With r2SCAN, we obtain for amorphous Ru50Zr50 with one Zr atom replaced by In (arithmetic mean over sites) (remark: this method missed its lab check; a learned potential made the glass; only 1 site gave a value; sites were chosen for an easy hop of the host's atom) a vacancy-assisted diffusion activation energy measured from the Zr self-diffusion value (difference of migration barriers, less the binding to the vacancy) of -0.16 eV.